Task: estimate the Stillinger-Weber (force field) result for HgZn2Se3 (Imm2).
Answer: Voigt–Reuss–Hill shear modulus 23.99 GPa and Young's modulus (Voigt–Reuss–Hill average) 63.48 GPa

Task: estimate the PET-OMat-S (machine-learned potential) result for ZrTaIr2Si2 (Pmn21).
Answer: Voigt–Reuss–Hill shear modulus 98.79 GPa, Young's modulus (Voigt–Reuss–Hill average) 258.3 GPa, Voigt-Reuss-Hill Poisson ratio ν_VRH 0.307, longitudinal sound velocity vl (polycrystalline) 5.290 km s⁻¹, transverse sound velocity vt of the polycrystalline aggregate 2.790 km s⁻¹ and elastic Debye temperature θD 372.1 K